Calculated properties

compound & case & functional & remark & shortest bond from adsorbate Rh to surface Al [Å] & shortest bond from adsorbate Rh to surface Rh [Å] & shortest bond from adsorbate C to surface Rh [Å] & shortest bond from adsorbate Cl to surface Rh [Å] & Rh-C bond length within the adsorbate [Å] & C-O bond length within the adsorbate [Å] \\
\hline
RhCl(CO) adsorbed on Al/Rh-terminated RhAl(110) precovered with 4.0 Cl per nm² & 1.01 nm² cell & rev-vdW-DF2 & the layer rearranges into a higher form than its reference, and a lower one may exist & 2.39 & 2.73 & 2.10 & 2.58 & 1.95 & 1.18 \\